Computed values

the study of adsorption in HSE06+D4 (starting from r2SCAN's structures) gives a (112̄0) slab of Hg₂Os₂Zr₃ [#146] an adsorption energy ΔE_H calculated with HSE06+D4 of -1.47 eV.

the study of adsorption in HSE06+D4 (starting from r2SCAN's structures) predicts that the (001) surface of HfSiAs [P4/nmm] has an adsorption energy ΔE_H calculated with HSE06+D4 of -0.47 eV, an E_ads of OH (HSE06+D4) of 0.12 eV and an E_ads(H) − E_ads(OH) (HSE06+D4) of -0.60 eV.